Calculated properties

Task: estimate the r2SCAN on r2SCAN+rVV10 geometries result for a Si atom (in C2H6ClSi; bonded to 2 C and Cl, and to Ir of the surface) of reacted SiMe2Cl2 (split into C2H6ClSi (on Ir) and Cl (on Ir)) on clean (111) surface of iridium (adsorbed at a surface density of 0.98 × 10¹⁴ per cm²) (remark: other products may be lower).
Answer: Bader charge on Si in the ground state 2.47 e, Q_Bader of Si (final state, incl. core-hole charge) 1.35 e and Bader electrons gained by the adsorbate upon core-hole creation (overestimates the charge transfer) 1.23

Q: What does r2SCAN+rVV10//rev-vdW-DF2 give for bond scission in TiCl4* yielding TiCl3* + Cl* on Si-terminated TiSi(210) (axes chosen so that b < c < a) (remark: the same calculation in rev-vdW-DF2 missed its lab check)?
A: The ETS − EIS, with the adsorbed reactant as initial state is 0.28 eV and the energy of the activated complex relative to the reactant in the gas phase is -2.17 eV.

Q: What does ωB97M-V//ωB97X-D3(BJ) give for gaseous SiMe(SH) (name: methyl(sulfanyl)silicon)?
A: The Si 3p AO contribution to the ionized MO (vertical ionization) is 41 %, the Si 3s AO contribution to the ionized MO (vertical ionization) is 27 %, the S 3p AO contribution to the ionized MO (vertical ionization) is 14 %, the C 2p AO contribution to the ionized MO (vertical ionization) is 9 %, the fraction of the vertically ionized orbital outside the occupied free-atom shells is 4 % and the r_rms (ionized orbital, vertical ionization) is 1.8 Å.

Task: estimate the r2SCAN+rVV10 result for the etch step (*Si)2(*SiH)SiH + CF2(g) → (*Si)2SiH-CF2-*SiH (CF2 inserting into the Si-Si dimer bond) on H-terminated Si(100)-(2×1), one H per dimer atom (1.18 nm² slab cell).
Answer: Si-C distance at the transition state (a bond that the reaction forms, shorter of two) 2.10 Å, Si-C distance at the transition state (a bond that the reaction forms, longer of two) 2.85 Å, r‡(Si-Si), bond cleaved in the reaction 2.60 Å and lower limit of the imaginary vibrational frequency at the transition state 95 cm^-1

Q: What does harmonic transition-state theory on rev-vdW-DF2 give for MoOCl2* dissociation to MoOCl* and Cl* on Mo/Si-terminated t-MoSi2(110) (remark: this method missed its lab check on barriers; the saddle has no imaginary mode on a rigid slab)?
A: The log10 of the forward rate constant in s⁻¹ at 200 °C is 11.5, the log10 of the forward rate constant in s⁻¹ at 300 °C is 11.8, the log10 of the forward rate constant in s⁻¹ at 400 °C is 12.0 and the log10 of the backward rate constant in site⁻¹ s⁻¹ at 300 °C and unit coverages is 11.2.

Task: estimate the HSE06 ΔSCF on r2SCAN geometries result for a platinum interstitial defect (Pt_i) in α-Al2O3 (charge 0, atom: Pt with 3 O at 1.91 to 2.37 Å and 4 Al at 2.20 to 2.43 Å, part of the defect) (remark: such values missed their lab check, which had only other elements).
Answer: Pt 4f core-level binding energy shift relative to substitutional Pt on the Al site in charge state +1 -5.22 eV

Task: estimate the r2SCAN+rVV10 result for the reaction Mg* + F* + SiBr4(g) → MgBr* + SiFBr3(g) at a top Mg atom (originally bonded to 5 F) on MgF2 (110) surface (1.58 nm² slab cell) (remark: not checked against measurements; a state may be metastable).
Answer: ΔE_rxn for the ligand-uptake step 0.42 eV

Task: estimate the PBEsol + dilute-defect thermodynamics with r2SCAN vibrations result for an osmium-on-aluminum antisite (OsAl) in Al3Os2 (#139) (Wyckoff site of multiplicity 2 (4/mmm)) (remark: not checked against measurements; uses lower magnetic states in which it wasn't relaxed).
Answer: log10 ceq (per lattice site) at 400 °C, stoichiometric composition -11.0, log10 ceq (per lattice site) at 400 °C, Al-rich by 0.2 at.% -19.4 and log10 ceq (per lattice site) at 400 °C, Os-rich by 0.2 at.% -2.7

Task: estimate the PBE0-D3(BJ)//ωB97X-D3(BJ) result for the reaction C2F3(g) + e⁻ → C2F2⁺(g) + F⁻(g) + e⁻ (parent molecule: trifluorovinyl radical) (remark: not checked against measurements).
Answer: 0 K thermochemical threshold energy 10.92 eV

Task: estimate the transition-state theory with Eckart tunneling on PBE0-D3(BJ)//ωB97X-D3(BJ) result for gas-phase SiH2Cl2 activation by Ir(acac)(CO)2 via oxidative addition to form IrH(SiHCl2)(acac)(CO)2 (acac: acetylacetonate) (remark: the same calculation in ωB97M-V missed its lab check on rates; may be far slower at low pressure).
Answer: base-10 logarithm of the limiting high-pressure rate constant k∞ in cm³ molecule⁻¹ s⁻¹ at 100 °C -21.2, base-10 logarithm of the limiting high-pressure rate constant k∞ in cm³ molecule⁻¹ s⁻¹ at 200 °C -20.0, base-10 logarithm of the limiting high-pressure rate constant k∞ in cm³ molecule⁻¹ s⁻¹ at 300 °C -19.1 and base-10 logarithm of the limiting high-pressure rate constant k∞ in cm³ molecule⁻¹ s⁻¹ at 400 °C -18.5

Task: estimate the LC-ωPBE-D3(BJ)/SMD//B3LYP-D4 result for Si–F bond scission via acid hydrolysis with H3O⁺(aq) in the post-halogen-etch silicon model cluster SiH(SiH3)2–F (explicit solvation by 3 further H2O, 1 mol dm⁻³ etchant, direct mechanism involving no adduct, as an alternative to the lowest route found) (remark: this method missed its lab check; rough, as a constrained structure stands in for a saddle; probably too high, as the hydronium must stay beside the bond).
Answer: activation free energy at 25 °C (largest rise from the reactants or any earlier minimum) 94.6 kJ/mol

Task: estimate the PBE0-D3(BJ)/SMD//B3LYP-D4 result for the aqueous cleavage of the Si-O bond of SiH2(OH)-OSiH3 (a cluster model of hydrogen silsesquioxane) by acid hydrolysis with H3O⁺ (3 additional explicit water molecules, 1 M etchant, associative mechanism) (remark: this method missed its lab check; the change with temperature is unreliable; probably too high, as the hydronium must stay beside the bond).
Answer: decadic logarithm of the Eyring–Polanyi rate per bond in s⁻¹ at 80 °C with etchant at 1 mol dm⁻³ -0.2 and decadic logarithm of the Eyring–Polanyi rate per bond in s⁻¹ at 160 °C with etchant at 1 mol dm⁻³ 0.4